DFT results

formula, case, functional, remark, result
"amorphous HfO2 loaded with 0.8 nm⁻² HF, starting from the bare surface", "recoil ejection of F from the surface, fluorine at a depth of 0.21 Å from the slab's highest atom, attached through 1 F–Hf bond, recoiling perpendicularly outward, 0 K, 1.19 nm² cell", r2SCAN molecular dynamics, not checked against measurements; a learned potential made the glass, outward kinetic energy left to the F once it has escaped (estimated after a recoil of 8.377 eV) 0.54 eV; outward kinetic energy left to the F once it has escaped (estimated after a recoil of 10.4 eV) 2.56 eV
α-cristobalite SiO2(101) with 4.9 F per nm², "recoil ejection of F from the surface, kick 50° from the outward normal at a random open azimuth to the F atom, which has 1 F-Si bond to the surface and is outermost, 1.63 nm² cell at 0 K", r2SCAN molecular dynamics, not checked against measurements, outward kinetic energy left to the F once it has escaped (estimated after a recoil of 8.901 eV) 0.19 eV; outward kinetic energy left to the F once it has escaped (estimated after a recoil of 9.567 eV) 0.28 eV; outward kinetic energy left to the F once it has escaped (estimated after a recoil of 11.49 eV) 0.88 eV; outward kinetic energy left to the F once it has escaped (estimated after a recoil of 15.84 eV) 2.67 eV